intermetallic Al3Hf in I4/mmm, freestanding 0.56-nm-diameter nanowire oriented along the [110] direction, D022 (TiAl3-type), Al6Hf2, 8 atoms/period, alternative spin-polarized solution, maximum atomic moment 0.23 μB, total moment 0.5 μB
functional: PBEsol on rescaled r²SCAN geometries
remark: partly reconstructed from the ideal cut; functionals differ widely on its moments
E − E(nonmagnetic) per 8-atom cell: 0.00 eV